{"formula": "Bi2AsPSe8", "sg": "P1", "xc": "rVV10", "theoretical bandgap energy [eV]": 0.39}
{"formula": "Ru3Co3Ta2", "sg": "Fmmm", "xc": "SevenNet-0 (machine-learned potential)", "modulus of rigidity (Hill average) [GPa]": 52.97, "Young's modulus (Voigt–Reuss–Hill average) [GPa]": 147.8, "highest Γ-point phonon frequency of the simulation cell [cm-1]": 227.6, "formation energy referenced to the Pm-3m phases of TaCo3 and TaRu3 [meV atom⁻¹]": 42.71, "νH": 0.395, "polycrystalline longitudinal sound velocity [km/s]": 4.866}